Computed values

tetragonal Sn3Ni4La2Ge (space group P-4m2) by DFT (r2SCAN) => density of states at the Fermi level 0.65 per eV per atom